tetragonal Ti2NiGa2 (space group P4/mbm) by DFT-r2SCAN -> ωp 2.12 eV, RMS Fermi velocity 2.31 ×10⁵ m/s, product of electrical resistivity ρ and carrier mean free path λ 27.0 ×10⁻¹⁶ Ω m², minimum plasma energy ħω_p 1.87 eV, maximum plasma energy ħω_p 2.56 eV, figure of merit ρλ along the optimal transport axis 20.0 ×10⁻¹⁶ Ω m²